Computed values

hydroxylated α-Al$_{2}$O$_{3}$ substrate, (0001) face, bridging OH site density 15.3 nm⁻², reaction O-H* + V(NMe2)4 → O-V(NMe2)3* + HNMe2 (first ligand exchange), 1.37 nm² supercell; r2SCAN+rVV10; ZPE(TS) − ZPE(adsorbed state): 0.03 eV; ZPE(TS) − ZPE(separated reactants): 0.04 eV; ZPE(adsorbed state before reaction) − ZPE(separated reactants): 0.01 eV; zero-point energy correction to the reaction energy from the separated reactants to the separated products: -0.03 eV
Si-substituted AlSb (F-43m, Al-site dopant fraction 6.25%, dopant concentration 1.1×10²¹ cm⁻³), ordered neutral dopants, r2SCAN+rVV10 lattice parameters of the pristine host, spin-orbit coupling neglected; HSE06 on r2SCAN geometries (remark: not checked against measurements; unreliable, as the coarse k-mesh may polarize the carriers falsely; its carriers are neither clearly free nor bound); total magnetic moment per dopant: 0.28 μB; magnetisation projected onto the Si atom: 0.02 μB; spin magnetic moment on the atoms coordinating Si: 0.05 μB
amorphous InGaZnO4 of low density (4.75 g/cm³), Zn atom (neighbours O at 1.93, 2.01 and 2.08 Å; H at 1.58 Å; nearest metal Zn at 3.07 Å; 1.58 Å from the defect) at two interstitial H from a split H2 (charge 0; as one H on metal and a hydroxyl; the metals nearest to either H are Zn at 1.6 Å, Ga at 2.5 Å, Zn at 2.5 Å, Ga at 3.2 Å and In at 3.7 Å); DFT (r2SCAN) (remark: such values missed their lab check; a learned potential made the glass; the sign means little, as η is near 1); ⁶⁷Zn NMR quadrupolar coupling parameter C_Q: 24.5 MHz; asymmetry parameter of the nuclear quadrupole interaction: 0.90
a-SiBCN (8 at.% H, Si$_{28}$B$_{24}$N$_{54}$C$_{8}$H$_{10}$ supercell), reaction B-N + CH3OH → B-OCH3 + H-N of one molecule with one B-N bond, site: one bond selected for low TS energy, length: 1.45 Å, attacked B neighbours: 3 N, leaving N neighbours: 1 H + 2 B, angles to the bond at N: 104°, 118°; PBE0-D3(BJ) on r2SCAN+rVV10 geometries (remark: the glass is a bond-switching model; this glass's gap and easiest reactions may be those of defects; the attacked bond doesn't fully break); computed Γ-point band gap of the cell at the transition state: 4.46 eV; computed band gap E$_{g}$ of the simulation cell (Γ point, product): 4.11 eV
Ir(CH$_{2}$CHCH$_{2}$)$_{3}$ on Ir(111) with 7.4 preadsorbed O atoms per nm², supercell area of 1.61 nm²; rev-vdW-DF2; q$_{Bader}$(ads): 0.59 e; ΔWF on adsorption: -1.83 eV; top harmonic vibrational frequency of the adsorbed species: 3144 cm-1
IrAl [Pm$\bar{3}$m], silicon atoms randomly occupying aluminum lattice sites, Al-site fraction 24%, overall site fraction 11.8/100; DFT (PBEsol) (remark: a cell changed shape, which a film might not allow); typical nearest-neighbor distance d(Si–Si): 3.02 Å; typical nearest-neighbor distance from Si to Al: 2.86 Å; typical nearest-neighbor distance from Si to Ir: 2.48 Å; typical nearest-neighbor distance d(Al–Al): 2.81 Å; typical nearest-neighbor distance from Al to Ir: 2.57 Å; typical nearest-neighbor distance d(Ir–Ir): 2.84 Å
an O vacancy near the interface of Al2O3 on In-terminated InP(001), 4.6 Å into the amorphous Al2O3 from interface 1, the upper cation-terminated (001) face of InP against Al2O3, at a site bonded to 3 Al; hybrid DFT (HSE06) (remark: one site in one model; one charge is only metastable; a charge may be bound only by the small cell; a lower structure may be missing; this method missed its lab check); +2/0 trap level above the valence band edge of amorphous Al$_{2}$O$_{3}$: 4.18 eV; separation between the amorphous Al$_{2}$O$_{3}$ conduction-band edge and the +2/0 trap level, E$_{C}$ − E$_{t}$: 1.26 eV
HZO (HfZrO$_{4}$) [Pc], complex of Y at the Zr position and C at the O position, polar orthorhombic phase, Hf and Zr in alternate (001) planes, charge +1, on the O site with 2 Zr at 2.04 to 2.16 Å and 1 Hf at 2.13 Å, atom: Hf with 6 O at 2.01 to 2.27 Å and 1 C at 2.11 Å, 2.1 Å from the defect; DFT (r2SCAN); ground-state q$_{Bader}$(Hf): 2.44 e; defect-induced change in the Bader charge on hafnium: -0.22 e
reaction Al(CH3CH(CH2)CH3)2(dmap)* → Al(CH3CH(CH2)CH3)2* + dmap* on Al-terminated Ni2Al3(10-11), dmap: 1-dimethylamino-2-propoxide; r2SCAN+rVV10//rev-vdW-DF2 (remark: this method puts whole depositions too far uphill); ΔE$_{r}$ (each adsorbed species calculated separately): -0.37 eV
the aqueous cleavage of the Si-N bond of Si(NH2)2F-N(SiH3)2 (a cluster model of silicon nitride) by HO2⁻ (keeping its O-O bond), 3 further explicit waters, etchant at 1 mol/L, associative path; ωB97M-V/SMD//B3LYP-D4 (remark: this method missed its lab check; probably overstates the barrier, as another protonated group would leave first; ωB97M-V's Si-N barriers are far below those from measured etch rates); ΔG‡ at 25 °C (maximum rise in G from the reactants or any prior minimum): 76.4 kJ/mol; log₁₀(k$_{TST}$/s⁻¹) per bond (25 °C, [etchant] = 1 M): -0.6; decimal logarithm of the second-order Eyring rate coefficient per bond in dm³ mol⁻¹ s⁻¹ at 25 °C and infinite dilution: 5.6
monoclinic (P21/c) HfO2 with La on 12.5% of the cation sites and compensating vacancies on 3.12% of the O sites, with the dopants filling adjacent cation planes in turn, normal to the polar phase's c axis, stress-free, Hf28La4O62 cell; hybrid DFT (HSE06); mean strain-clamped static permittivity, electronic plus ionic: 19.2; lowest principal static κ at fixed strain: 16.7; median principal value of the static relative permittivity tensor, constant strain: 20.0; largest eigenvalue of the static dielectric tensor at fixed strain: 20.9
amorphous gallium-zinc oxide (1:1 Ga:Zn), O atom (bonded to 2 Ga and 2 Zn; 3.91 Å from the defect) at interstitial H (charge +1; as a hydroxyl; nearest metals Zn at 2.4 Å, Zn at 2.4 Å, Zn at 2.6 Å, Ga at 2.7 Å and Zn at 2.7 Å); HSE06 on r2SCAN geometries (remark: such values missed their lab check; a learned potential made the glass; includes a lasting rearrangement of the glass); C_Q (e²qQ/h) of ¹⁷O: -3.18 MHz
tungsten (W) [Pm$\bar{3}$n], vacancy-assisted K migration, substitutional on the W site, paired with V_W; optB86b-vdW on r2SCAN geometries (remark: not checked against measurements); diffusion barrier along [010]: 4.62 eV; upper limit on the migration energy for diffusion in all three dimensions: 5.08 eV; highest saddle-point energy for solute jumps, relative to the most stable solute–vacancy pair: 4.62 eV; binding energy of the solute–vacancy pair (positive values mean binding): 3.03 eV
aqueous Hf(OH)F$_{2}$-OHf(OH)$_{3}$ + HF$_{2}$⁻ reaction (Hf–O cleavage, HfO$_{2}$ cluster model), 1 M etchant, 3 more waters treated explicitly, bond from the metal to the incoming group forms first; PBE0-D3(BJ)/SMD//B3LYP-D4 (remark: this method missed its lab check; the change with temperature is unreliable; the metal has fewer neighbors than in many solids, so may react far more easily than its film; the metal may hold too few waters; ωB97M-V's barriers on metals are below measured ones; forms with a further bridge, which can be much lower, were left out); log₁₀(k$_{TST}$/s⁻¹) per bond (80 °C, [etchant] = 1 M): 3.5
EtSH adsorbed on GaAs(110), with one OH on each top Ga and one H on each top As, coverage 0.74 per nm², intact; RPBE-D3//r2SCAN+rVV10 (remark: not checked against measurements; the surface is metastable, as it has a lower form; at best metastable, as a reacted form is lower in r2SCAN+rVV10); electronic adsorption energy ΔE$_{ads}$, exothermic negative: -0.54 eV
amorphous Ga-Zn oxide (Ga:Zn = 5:1), O atom (of those within 4 Å) whose 1s level changes most at an O vacancy (charge 0); r2SCAN with half a core hole (remark: such values missed their lab check; a learned potential made the glass; some sites include a lasting rearrangement of the glass); site-averaged O K-edge XANES onset energy (7 sites with 3 Ga nearest neighbors, 0.25 Mb cross-section criterion, 1 eV broadening, energy scale aligned with the measured ZnO peak): 532.62 eV; mean E$_{onset}$ at the O K edge (3 sites bonded to 3 Ga + 1 Zn, threshold 0.25 Mb, broadening 1 eV, calibrated to expt. ZnO peak): 532.40 eV; centroid of the O K-edge X-ray absorption spectrum between 528 and 548 eV, broadened by 1 eV, aligned to the experimental peak of ZnO and averaged over 32 sites: 539.12 eV; center of gravity of the O K-edge absorption spectrum between 528 and 548 eV (broadened by 1 eV, calibrated against the measured peak of ZnO, lowest of 32 sites): 538.59 eV; center of gravity of the O K-edge absorption spectrum between 528 and 548 eV (broadened by 1 eV, calibrated against the measured peak of ZnO, highest of 32 sites): 539.56 eV; 1σ scatter in the centre of gravity of the oxygen K-edge absorption among 32 sites: 0.26 eV
amorphous indium-zinc oxide (1:3 In:Zn), Zn atom (bonded to 4 O; 2.49 Å from the defect) at interstitial H (charge -1; as a hydroxyl; nearest metals In at 2.5 Å, Zn at 2.5 Å, Zn at 2.6 Å, Zn at 2.6 Å and Zn at 2.7 Å); LAK on r2SCAN geometries (remark: such values missed their lab check; a learned potential made the glass; it may ionize in a larger cell; metals trap two of the electrons, and in HSE06 such forms are almost never as stable as charge +1; includes a lasting rearrangement of the glass); ⁶⁷Zn NMR quadrupolar coupling parameter C_Q: -21.4 MHz
the aqueous cleavage of the Si-O bond of Si(OSiH3)(OH)F-OSiH3 (a cluster model of SiO2) by F⁻ with NH4⁺, 3 further explicit waters, etchant at 1 mol/L, its parts already together, associative path; ωB97M-V/SMD//B3LYP-D4 (remark: this method missed its lab check); E$_{el}$(reactant complex) − E$_{el}$(separated reactants): -50.5 kJ/mol; E$_{el}$(TS1, Si-F formation) − E$_{el}$(separated reactants): -54.6 kJ/mol; electronic energy of formation of the first intermediate (adduct) from the isolated reactants: -75.3 kJ/mol; E$_{el}$(TS2, 2 H transfers) − E$_{el}$(separated reactants): 0.7 kJ/mol; INT2 (adduct) electronic energy relative to infinitely separated reactants: -2.5 kJ/mol; electronic energy of the third transition state (Si–O bond breaking) with respect to the separated reactants: 1.1 kJ/mol
zinc(II) sulfide (ZnS) [F$\bar{4}$3m], S-site Cl at the 30° Zn-core Shockley partial, Burgers vector 1/6⟨112⟩, line along ⟨110⟩, glide plane (111), core structure: glide set, unreconstructed, one defect per 15.2 Å of line; HSE06 on r2SCAN geometries (remark: not checked against measurements; includes the potential of a charged line, which depends on the cell); charge transition level ε(+1/-1) at the dislocation core, relative to the bulk VBM: 1.98 eV
a-HfO$_{2}$/a-InGaZnO$_{4}$ stack, O atom (bonded to 1 Ga at 1.91 Å, 2 Zn at 2.02 to 2.16 Å and 1 Sn at 2.15 Å; bonded to the added Sn; 1.7 Å into the amorphous InGaZnO4 from the interface) at Sn on Ga's site (charge +1; 3.3 Å into the amorphous InGaZnO4 from the interface) in a stack; HSE06 ΔSCF (remark: atoms' shifts narrowly missed their lab check; one small model of the interface; includes a wider rearrangement of the stack); O 1s XPS peak shift toward higher binding energy from the average position inside the amorphous InGaZnO$_{4}$ before the defect is introduced: 0.32 eV
amorphous InGaZnO_x (In/Ga/Zn molar ratio 1/3/2), Zn atom (neighbours O at 1.92, 1.97, 2.00 and 2.20 Å; nearest metal Ga at 2.89 Å; 2.12 Å from the defect) at an O vacancy (charge +2; the missing O was bonded to 2 Ga and 1 Zn; nearest metals Ga at 1.9 Å, Zn at 2.1 Å, Ga at 2.6 Å, Ga at 3.2 Å and Zn at 3.3 Å); r2SCAN ΔSCF (remark: not checked against measurements; a learned potential made the glass; without the cell's charged background, about 0.2 eV higher per unit of positive charge); Zn 2p binding energy relative to the average for zinc in the defect-free film: 0.77 eV
4H-SiC(0001) with 1 ML of H atop the surface Si atoms, band of the antisymmetric C-H stretch of CH3 bonded to N (the 3rd highest in wavenumber of 3 such; 6 modes per cell) at the reacting site after the step Si-H* + Hf(NMe2)4 → Si-Hf(NMe2)3* + HNMe2, 1.0 nm² surface cell; r2SCAN+rVV10 (remark: the product may have lower forms); d$_{avg}$ of the bonds involved in the stretching mode: 1.101 Å; Cartesian spring constant between the bonded atoms along the internuclear axis: 27.5 eV/Å²
splitting of surface-bound SiH$_{2}$I$_{2}$ into adsorbed SiHI$_{2}$ and one hydrogen adatom on the silicon-terminated (112) face of tetragonal WSi$_{2}$ precovered with 14.5 fluorine atoms per square nanometer, supercell area of 1.24 nm²; RPBE//rev-vdW-DF2 (remark: the layer has a lower arrangement that the search missed; the surface itself rearranges; counts from the reactant's rearranged layer; may include a further rebuilding of the surface; only an estimate, as no saddle converged); E$_{TS}$ relative to the gas-phase reactant: 2.53 eV; change in apparent activation energy relative to the clean surface, both measured from the gas phase: 2.07 eV
reaction Al(CH3CH(CH2)CH3)2(iPr-amd)* → Al(CH3CH(CH2)CH3)2* + iPr-amd* on Al-terminated NiAl(100), iPr-amd: N,N'-diisopropylacetamidinate; rev-vdW-DF2 (remark: this method puts whole depositions too far uphill); ΔE$_{r}$ (each adsorbed species calculated separately): -0.92 eV
Mo3Si [Pm-3n], Sn migration by the vacancy mechanism, on Mo's site, paired with a vacancy of Mo; RPBE on r2SCAN geometries (remark: not checked against measurements); binding energy of the solute–vacancy pair (positive values mean binding): 1.56 eV
reaction Ru(acac)2(CO)2* → Ru(acac)2(CO)* + CO* on Al/Ru-terminated RuAl(110), acac: acetylacetonate; RPBE//rev-vdW-DF2 (remark: the reactant is unbound in this method, so this means little); forward activation barrier from the adsorbed reactant: 0.10 eV
bixbyite In2O3 [Ia-3], N on O's site next to Zn on In's site, charge +3, spin 1/2, on the In site with 6 O at a mean 2.19 Å, about C1 symmetry, nucleus: Zn with 1 N at 1.93 Å and 3 O at 1.93 to 1.95 Å, part of the defect, 1.93 Å from the atom with the most spin; PBEsol on HSE06 geometries (remark: the isotropic part lacks core polarization); ⁶⁷Zn Fermi contact parameter a: 18.4 MHz; Zn-67 anisotropic HFCC A$_{dip}$ (A∥ = A$_{iso}$ + 2A_dip): 5.70 MHz
short-circuited TiN(111)/Pca2_1-ZrO$_{2}$(001)/TiN(111) heterostructure with each electrode terminated by its Ti plane, 8 cation planes thick, rock-salt TiN strained to fit the film, abrupt single-domain model, polarization counted from cubic fluorite, with 1/2 O removed and 1/2 N added for each outermost cation at its top interface, polarized away from the top interface; r2SCAN+rVV10 (remark: not checked against measurements); out-of-plane strain ε$_{zz}$ in the middle of the film (vs. bulk at the same in-plane lattice constants): 0.2 %; mean out-of-plane polar cation–anion displacement δ$_{z}$ in the bulk crystal: 0.29 Å
hydroxylated (101) face of α-cristobalite SiO$_{2}$ with 4.9 OH nm⁻² present as single silanols, band of the rock of CH3 bonded to N (mixed with the antisymmetric N-C stretch of CH3 bonded to N; the 3rd highest in wavenumber of 3 such; 2 modes per cell) at the reacting site after the step Zr-O-H* + Hf(NMe2)4 → Zr-O-Hf(NMe2)3* + HNMe2 (earlier: ZrCl4 binds at O-H and loses Cl as HCl, then H2O replaces the grafted group's Cl with OH, releasing HCl (three times)), 1.6 nm² surface cell; r2SCAN+rVV10 (remark: the product may have lower forms); fraction of the band's vibrational character from the assigned motion: 73 %
a-Al$_{2}$O$_{3}$/a-InGaZn$_{4}$O$_{7}$ stack, added N atom (bonded to 1 Ga at 1.94 Å, 2 Zn at 2.04 to 2.08 Å and 2 In at 2.13 to 2.42 Å; 6.3 Å into the amorphous InGaZn4O7 from the interface) at N on O's site with added H (charge 0; 6.8 Å into the amorphous InGaZn4O7 from the interface) in a stack; hybrid DFT (HSE06) (remark: one small model of the interface; includes a wider rearrangement of the stack); q_N (IAO, ground state): -1.22 e
6-atom niobium cluster on the (111) surface of rhodium, adsorbed without reacting with the surface; r2SCAN+rVV10 (remark: this method missed its lab check; the program warned about an electronic state; the slab's magnetism may be an artefact); energy of the heaped or upright form relative to the flat-lying form: 1.19 eV
single platinum adatom on the germanium (100)-(2×1) surface with one hydrogen atom bonded to every dimer atom; DFT (PBEsol) (remark: the same calculation in r2SCAN+rVV10 missed its lab check on barriers; a lower site may have been missed; the adatom is metastable, as it's lower once it enters or rearranges the surface; it may sink or react before it hops; it has partly or wholly broken a bond of the surface); surface migration energy by the hopping mechanism, easiest direction: 0.380 eV